{"formula": "ordered Ta0.5Nb0.5As0.5P0.5", "sg": "No. 1", "case": "Mo atom occupying a Nb lattice site (next to 2 As and 4 P), 1 in 12", "xc": "PBEsol", "unit-cell parameter a [Å]": 3.368, "b-axis length [Å]": 3.362, "length of lattice vector c [Å]": 17.37, "average distance from the dopant site to its 6 nearest neighbors [Å]": 2.535, "per-atom volume change ΔV/V0 [%]": -0.301}
{"formula": "Ta2PtPd4(100) surface", "sg": "No. 12", "case": "8.9 Å film", "xc": "MACE-MPA-0 (machine-learned potential)", "surface formation energy [J m-2]": 2.02}
{"formula": "Ta2S", "sg": "No. 129", "case": "freestanding sheet, 1 layer", "xc": "HSE06+D3(BJ)", "density of states N(E) averaged over approximately EF ± 0.2 eV [states/eV per atom]": 0.585}
{"formula": "KClF2", "sg": "R-3m", "case": "(11-20) surface, 6.5 Å film", "xc": "LDA", "ionization energy [eV]": 6.23}
{"formula": "Ga7N2P3As2", "sg": "P1", "case": "C substituting for N (site 2 of 2), 1 in 4", "xc": "HSE06", "calculated largest energy gap near the Fermi level [eV]": 0.472, "calculated E_gap (HOMO-LUMO) [eV]": 0.000}
{"formula": "Cu2HgSnSe2S2", "sg": "No. 42", "xc": "SOGGA", "formation energy from the elements [eV per atom]": -0.27}
{"formula": "NbRh5(100) surface", "sg": "No. 65", "case": "5.7 Å film", "xc": "v2-sregTM", "workfunction [eV]": 4.80}
{"formula": "VSn3S4Te4", "sg": "P3m1", "case": "As substituting for S (site 4 of 4), 1 in 12", "xc": "r2SCAN+D3(BJ)", "remark": "doubtful: the cells may differ in a second way, such as a distortion that only some of them made, so their differences needn't come from the stated change", "density of states N(E) averaged over approximately EF ± 0.4 eV [states/eV per atom]": 0.466, "spin polarization P close to the Fermi level [%]": 24.00, "M_tot per cell [μB]": 3.759, "maximum local spin moment [μB]": 1.724}
{"formula": "MgRh3In2(010) surface", "sg": "No. 65", "case": "6.7 Å film", "xc": "PBEsol", "surface formation energy [J m-2]": 1.65}
{"formula": "Ca2Pd2Zn", "sg": "C2/m", "xc": "r2SCAN+SOC", "calculated bandgap energy [eV]": 0.00}
{"formula": "Fe2CoNi(110) surface", "sg": "No. 47", "case": "8.1 Å film", "xc": "MACE-MPA-0 (machine-learned potential)", "surface formation energy [J m-2]": 2.10}
{"formula": "ordered Ta0.5Nb1.5C(100) surface", "sg": "No. 31", "case": "7.7 Å film", "xc": "PBEsol", "density of states N(E) averaged over approximately EF ± 0.2 eV [states/eV per atom]": 0.690}
{"formula": "SrMnCr2O8", "sg": "No. 147", "case": "Mo atom occupying a Cr lattice site, 1 in 6", "xc": "AM05", "remark": "not the ground state; doubtful", "calculated largest energy gap near the Fermi level [eV]": 0.845}
{"formula": "LaZr2CrN4", "sg": "No. 11", "case": "neutral La antisite on the Zr site, 32-atom cell", "xc": "r2SCAN", "remark": "doubtful: differences from other cells or methods may come from unequal k-meshes, smearings or other settings", "maximum local spin moment [μB]": 1.696}
{"formula": "Ba2Ga3Si(11-20) surface", "sg": "No. 187", "case": "8.6 Å film", "xc": "GAM", "workfunction [eV]": 3.01}
{"formula": "NbI3Br", "sg": "No. 12", "xc": "r2SCAN+D3(BJ)", "remark": "doubtful", "harmonic mean of the directional hole effective masses [mₑ]": 0.752}
{"formula": "HfTiGe(10-10) surface", "sg": "No. 189", "case": "12.1 Å film", "xc": "PBEsol", "workfunction [eV]": 3.91}
{"formula": "Hf3S2Se3Te", "sg": "No. 8", "xc": "optB86b-vdW", "remark": "doubtful: the gap is so narrow that the bands may be crossed or inverted", "calculated smallest direct gap [eV]": 0.329}
{"formula": "platinum ditelluride (PtTe2)", "sg": "No. 186", "case": "freestanding sheet, 2 layers", "xc": "r2SCAN+rVV10", "density of states N(E) averaged over approximately EF ± 0.2 eV [states/eV per atom]": 0.287}
{"formula": "RbTlCdSe2(010) surface", "sg": "No. 12", "case": "8.8 Å film", "xc": "HSE06", "calculated bandgap energy [eV]": 2.53}
{"formula": "CuC3NH4I", "case": "neutral N vacancy in a sheet, 40-atom cell", "xc": "r2SCAN", "M_tot per cell [μB]": 1, "maximum local spin moment [μB]": 0.146}
{"formula": "ordered ZrS0.5Se1.5", "sg": "No. 31", "xc": "HSEsol", "calculated smallest direct gap [eV]": 1.179}
{"formula": "YHf2Zn6", "sg": "No. 191", "xc": "mBEEF", "remark": "doubtful: the average over energy may be far from the value at the Fermi level itself, and can even change the other way", "density of states N(E) averaged over approximately EF ± 0.4 eV [states/eV per atom]": 0.587}
{"formula": "gold (Au)", "sg": "No. 12", "case": "(110) surface, 9.9 Å film", "xc": "r2SCAN", "density of states N(E) averaged over approximately EF ± 0.4 eV [states/eV per atom]": 0.281}